Measurements on unstrained Ga2 Ru1 (Fddd) find an optical gap of 0.85 eV (298 K). When orthorhombic Ga2 Ru1 (#70) (biaxially strained by +1% in the (001) plane) is calculated with B3PW91, the theoretical E$_g$ is 1.03 eV.
When monoclinic Cu2 Pd2 Sn1 (#12) is calculated with MS-B86bl, the theoretical E$_g$ is 0.00 eV.
We ran DFT-LDA on orthorhombic Mn1 P1 Pd1 (#59) (90° spiral spin structure) and found that its theoretical E$_g$ is 0.00 eV.
In the lab, unstrained VC0.5 (alloy, orthorhombic, Pbcn) shows a band gap of 0 eV (a metal, no gap). When trigonal C1 V2 (#164) (uniaxially strained by -2.4% along [0001]) is calculated with r²SCAN, the theoretical E$_g$ is 0.00 eV.